Simulation summary

- cubic Se$_3$S (Im$\bar{3}$m): PW91 calculated band gap E$_g$ 0.00 eV
- cubic Cs (Im$\bar{3}$m): r²SCAN a-axis length 6.249 Å, D$_{calc}$ 1.809 g/cm³, average nearest-neighbor distance 5.412 Å, average distance from Cs to its 8 nearest neighbors 5.412 Å; vs observed: a = 6.06 Å (bcc), density = 1.873 g/cm³ (bcc, 293.2 K)